crystal & system & theory & remark & result \\
\hline
amorphous indium gallium zinc oxide with an atomic ratio of In:Ga:Zn = 10:1:1 & Ga atom (bonded to 5 O; 3.23 Å from the defect) at interstitial H (charge -1; as H on metal; nearest metals In at 1.8 Å, In at 2.0 Å, Ga at 3.2 Å, In at 3.3 Å and Zn at 3.5 Å) & r²SCAN & such values missed their lab check; a learned potential made the glass; usually not the lowest form at this charge & ⁷¹Ga C_Q -20.9 MHz; electric field gradient asymmetry parameter 0.81 \\
SiMe2(NMe2)2 adsorbed on bare Si0.5Ge0.5(100), with buckled dimers (p(2×2)) & adsorbed as the whole molecule, 0.82 per square nanometre & HSE06-D3//r2SCAN+rVV10 & the same calculation in r2SCAN+rVV10 missed its lab check; one random arrangement of the alloy; at best metastable, as a reacted form is lower in r2SCAN+rVV10 & adsorption energy, defined as E(adsorbate/surface) − E(surface) − E(free adsorbate) -1.84 eV \\
(111) ISF in zb-GaAs$_{0.5}$Sb$_{0.5}$ (random alloy) & without solute segregation & HSE06 on r2SCAN geometries & the same calculation in r2SCAN missed its lab check & specific fault energy 40.4 mJ/m² \\
InP & interstitial Al atom ($\mathrm{Al_{i}}$) & HSE06 + a hydrogenic model with r2SCAN's band mass & a lower state may be missing; this method missed its lab check & (0/1+) charge transition level above the VBM 1.42 eV; (0/1+) charge transition level below the CBM 0.00 eV \\